1. amorphous SiO2 after drying, with exposed, strained Si and a free OH coverage of 1.4 per nm², reaction O-H* + PCl3 → O-PCl2* + HCl, A = 1.45 nm² per cell: HSE06-D3(BJ)//r²SCAN+rVV10 (remark: r2SCAN+rVV10 missed its lab check on barriers; one patch of a glass that a learned potential made; the slab has a lower form) activation barrier (from the adsorbed state) 1.49 eV, transition-state energy (relative to the separated reactants) 0.77 eV
2. amorphous HfO2 with 6.7 OH per nm², reaction CH3S* + H* → MeSH at a full inhibitor layer of methanethiol (bound by MeSH + OH* → CH3S* + H2O; 3.3 per nm²), 1.19 nm² cell: r²SCAN+rVV10 (remark: this method missed its lab check on layers' densities and losses; an unconfirmed saddle; one patch of a glass that a learned potential made) activation barrier 0.80 eV